## Ba$_3$HfTi$_2$O$_9$ (Amm2, #38)
GGA-PBE results
V/N: 14 Å³ per atom

## Fe6GeSi (P4/mmm)
GGA-PBE results
calculated density: 7.727 g cm⁻³
nearest-neighbor distance averaged over all atoms: 2.529 Å
a: 3.608 Å
c: 7.195 Å
⟨d⟩ from the Fe site to its 12 NNs: 2.549 Å

## Ta$_2$VN$_3$ (P$\bar{6}$2m, #189)
GGA-PBEsol results
ΔE$_f$: -1.3 eV/atom

## TaTiWMo (Pmmn, #59), under uniaxial strain of +3% in the [100] direction
r²SCAN results
N(E) within ~0.2 eV of E$_F$: 0.938 states/eV per atom
strain-induced change in total energy: 8.318 meV/atom
uniaxial stress (tension positive): 5.838 GPa